DFT results

When CrZn₂Te₃ in No. 44 is calculated with PBE, the cell volume per atom is 30 Å3/atom. We ran PBEsol on SnSi₂ in No. 119 (biaxially strained by -2.25% in the (001) plane) and found that its cell volume per atom is 24 Å3/atom. We ran PET-OMAD-S (machine-learned potential) on Ag₆InAu in No. 123 (remark: without LO-TO splitting) and found that its ω_max(Γ) is 164 cm^-1. We ran PBE on CrWB₂ in No. 38 and found that its DOS within ~0.2 eV of EF is 0.587 states/eV per atom and its average Fermi velocity is 4.063 10⁵ m/s. We ran GLLB-SC on Mg₂Zn₂SeTe₃ in No. 6 (biaxially strained by +3% in the (001) plane) and found that its electron effective mass is 0.14 m_0. When Tl6GaSb in P-6m2 is calculated with PBE, the DOS within ~0.2 eV of EF is 0.460 states/eV per atom. When Mn2FePd9 in P4/mmm is calculated with r2SCAN+rVV10, the net magnetic moment μ is 1.2 Bohr magnetons per atom. When TiNi₂Sb in No. 194 (constrained to the HfNi₂Sb lattice) is calculated with PBEsol, the DOS within ~0.2 eV of EF is 0.837 states/eV per atom. We ran PBEsol on NaHgH₃ in No. 221 and found that its DOS within ~0.2 eV of EF is 0.114 states/eV per atom. When WMo₃N₄ in No. 186 (biaxially strained by +2% in the (0001) plane) is calculated with PBEsol, the DOS within ~0.4 eV of EF is 0.390 states/eV per atom, the strain energy per atom is 14.98 meV per atom and the average in-plane stress (tensile positive) is 11.33 GPa. We ran r2SCAN on ScBi₂GaO₆ in No. 148 (biaxially strained by -3% in the (0001) plane, cell otherwise fixed) and found that its electron effective mass is 0.43 m_0. When HfZr2GeO8 in C222 is calculated with PBEsol, the E_form is -3.1 eV per atom. We ran PBE+D3(BJ) on rhombohedral Sb₂Se₃ and found that its E_form is -0.3 eV per atom. In experiments on Sb2Se3 (phase not stated), the formation enthalpy is -133 kJ/mol (298.15 K, derived from enthalpy of mixing at 935 K, liquid mixing calorimetry). We ran r2SCAN on Ge₂Sc₂Te₅ in No. 164 (remark: doubtful) and found that its electron effective mass is 0.52 m_0. When Cd₂SeS in No. 115 (biaxially strained by -0.75% in the (001) plane) is calculated with PBE, the cell parameter a is 4.245 Å, the lattice constant c is 6.113 Å, the ρ_calc is 5.063 g/cc, the mean nearest-neighbor separation is 2.595 Å, the shortest Se nearest-neighbour distance is 2.658 Å and the longest Se–X distance (X = first-shell neighbor) is 2.658 Å. We ran PBEsol on CsRbPb2Sn2O7 in P3 (+3% uniaxial strain along [1-100], other dimensions held) (remark: doubtful: the cells may differ in a second way, such as a distortion that only some of them made, so their differences needn't come from the stated change) and found that its mean nearest-neighbor separation is 2.165 Å, its shortest Sn nearest-neighbour distance is 1.957 Å and its longest Sn–X distance (X = first-shell neighbor) is 1.981 Å.